Simulation summary

At the rev-vdW-DF2 level, SiCl on the Si-terminated (110) surface of Mo3Si precovered with 14.8 F/nm² (surface cell area 1.35 nm²) (remark: this method missed its lab check on clean surfaces; the surface itself rearranges; the layer rearranges into a higher form than its reference, and a lower one may exist; the layer has a lower arrangement that the search missed; may include a further rebuilding of the surface; the clean surface was searched harder than the layer) shows a coverage-induced change in adsorption energy from the clean surface (positive if weaker) of 0.81 eV.

According to ωB97X-D3(BJ), gaseous Cu(nacnac)(PF3)⁻ (doublet, anion of: (N,N'-dimethyl-2,4-pentanediiminato)(trifluorophosphine)copper) has a center–ligand internuclear distance R(Cu–N) of 1.988 angstrom, an internuclear separation R(Cu–P) of 2.216 angstrom, a θ(N–Cu–N) of 98 deg, a smallest N–Cu–P bond angle of 130 deg and a widest angle at copper between Cu–N and Cu–P bonds of 132 deg.